DFT results

Calculations on (tert-butyl)phosphine adsorbed on methylated a-SiO2 representing SiOCH, with surface densities of 2.8 nm⁻² for Si-CH3 and 1.4 nm⁻² for OH (1.45 nm² cell, gas at 10 Pa) with transition-state theory on optB88-vdW//r2SCAN+rVV10 (remark: not checked against measurements; one patch of a glass that a learned potential made; the slab may have a lower form) yield a log10 of the fractional coverage of physisorbed or chemisorbed intact molecules in equilibrium with the gas at 250 °C, not counting reactions of -5.5.

With transition-state theory on rev-vdW-DF2//r2SCAN+rVV10, we obtain for 3-hexyne adsorbed on amorphous Al2O3 with 7.2 OH per nm² (1.11 nm² cell, gas at 10 Pa) (remark: not checked against measurements; includes a surface proton's move; one patch of a glass that a learned potential made; the slab has a lower form) a log10 of the fractional coverage of physisorbed or chemisorbed intact molecules in equilibrium with the gas at 250 °C, not counting reactions of -6.9.